Simulation summary

TiN(111) with a complete NH monolayer at the would-be N positions, O atom (bonded to Ti of the surface; accepting an H bond from N) of reacted O3 (split into HO2 (with H from the slab, on Ti) and O (on Ti)), areal coverage of 1.08 per square nanometer by r²SCAN ΔSCF on r²SCAN+rVV10 geometries (remark: its lab check passed, but had no case like this; an idealized termination; other products may be lower) => O 1s binding energy (referenced to the Fermi level, calibrated to one measured line) 528.70 eV